Nb3VCo2Si4 (C2); PET-OMat-S (machine-learned potential) (remark: without LO-TO splitting); highest Γ-point phonon frequency: 487 cm-1
Mg2Cd3InCu2 (C222); DFT-r2SCAN; mean atomic volume: 18.3 Å^3/atom
Nb4W2Si3Ge (Imma); r2SCAN+SOC (remark: doubtful: it includes the strain energy of another functional's geometry); ΔE relative to the Amm2 configuration: 2.591 meV/atom
V6AgSe8 (R-3); DFT (LDA); electronic density of states near the Fermi level (within about 0.4 eV): 0.789 states/eV per atom
Cu2SiTe4 (I-42m); MACE-MPA-0 (machine-learned potential); ΔEf: -0.07 eV atom⁻¹
Tl2MnNiF7 (Imma); PBE+U; magnetization M: 0.18 μ_B/atom
Nb5Fe (P4/mmm); DFT-PBEsol; electronic density of states near the Fermi level (within about 0.2 eV): 0.910 states/eV per atom; spin polarization near EF: 5.99 %; maximum local spin moment: 1.073 μB
LaInS2 (R-3m), P = 1.5 GPa; DFT-HSE06; a-axis lattice constant: 4.201 angstrom; length of lattice vector c: 22.04 angstrom; theoretical density: 4.700 g cm⁻³; average nearest-neighbor distance ⟨dNN⟩: 2.964 angstrom; shortest In–neighbor distance in the first coordination shell: 3.226 angstrom; largest In–ligand distance in the first coordination shell: 3.226 angstrom